Simulation summary

Task: estimate the r²SCAN+rVV10 result for the reaction Si-H + CH3OH → Si-OCH3 + H2 of one molecule with one Si-H bond in amorphous SiC:H with a hydrogen content of 42 at.% (simulation cell Si40C44H60) (at one 1.48 Å bond picked as typical, with the attacked Si bonded to 1 H, 1 C and 2 Si, and the leaving H to 1 Si, at the transition state) (remark: the glass is a bond-switching model).
Answer: Bader charge of the attacked Si 1.17 e, Bader charge of the leaving H -0.49 e, Bader charge of the molecule's O -1.24 e and Bader charge of the transferred H 0.47 e

Q: What does r²SCAN+rVV10 give for the reaction Si-O + H2 → Si-H + H-O of one molecule with one Si-O bond in a-SiO_x with x = 1.5 (simulation cell: Si44O66) (at one 1.65 Å bond picked for a low product, with the attacked Si bonded to 2 O and 2 Si, and the leaving O to 2 Si at an angle of 153° to the bond, at the transition state) (remark: the glass is a bond-switching model)?
A: The Bader charge of the attacked Si is 1.78 e, the Bader charge of the leaving O is -1.51 e, the Bader charge of the molecule's attacking H is -0.57 e and the Bader charge of the transferred H is 0.51 e.